Computed values

Formula & Symmetry & Theory & Remark & E$_{mix}$ (ref. V$_5$Ni and Ta$_5$Ni, both Cmmm) [meV atom⁻¹] \\
\hline
TaV4Ni & Cmmm & r2SCAN-L & doubtful: it includes the strain energy of another functional's geometry & 14.93 \\